crystal  system  method  remark  isotropic ⁶⁷Zn hyperfine coupling a [MHz]  axial ⁶⁷Zn hyperfine coupling b (A∥ = a + 2b) [MHz]
zinc monoxide  pair made of sodium incorporated on the zinc sublattice and sulfur incorporated on the oxygen sublattice, charge 0, spin 1/2, about C3v symmetry, nucleus: Zn with 3 O at 1.93 to 1.96 Å and 1 S at 2.28 Å, 2.28 Å from the atom with the most spin, mean of 3 alike  r2SCAN on HSE06 geometries  this charge is never the stable one; the isotropic part lacks core polarization  -11.0  -1.33